Computed values

Calculations on Cs2CdSbH [P21/m] with GGA-PBEsol yield a strong-absorption onset (α = 10 μm⁻¹) of 1.651 eV, a 589 nm reflectivity of 34.15 %, a 589 nm refractive index of 3.236, an extinction coefficient at 589 nm of 1.309, a 193 nm refractive index of 1.014 and an extinction coefficient at 193 nm of 1.221.

Calculations on FeN3O3Br [P63mc] with HISS (remark: doubtful) yield a conduction-band effective mass of 6.76 m_0.

With r²SCAN, we obtain for Au2InSb [P-1] a density ρ of 11.82 g/cc, a mean nearest-neighbour (NN) spacing of 2.804 angstrom, a unit cell dimension a of 7.248 angstrom, a b of 7.303 angstrom and a c-axis lattice parameter of 7.768 angstrom.

Calculations on Tl8Al [I4/mmm] (in the In8Al lattice) with HSE06 yield a calculated energy gap of 0.00 eV.